[DFT (r2SCAN)] amorphous InGaZnO4 (cooled at 270 K/ps), O atom (bonded to 1 In, 1 Ga and 1 Zn; 2.80 Å from the defect) at an O vacancy holding two H (charge +2; as one H on metal and a hydroxyl; the missing O was bonded to 2 Ga and 1 Zn; nearest metals Ga at 1.8 Å, Zn at 1.9 Å, Ga at 2.4 Å, In at 2.8 Å and Zn at 3.6 Å) (remark: not checked against measurements; a learned potential made the glass; includes a lasting rearrangement of the glass; without the cell's charged background, about 0.2 eV higher per unit of positive charge; with the core hole its sign may differ): initial-state ΔBE(O 1s) vs. the O mean in the defect-free film = 0.26 eV, ΔE_B(O 1s, initial state) with respect to the same site in the defect-free cell = -0.10 eV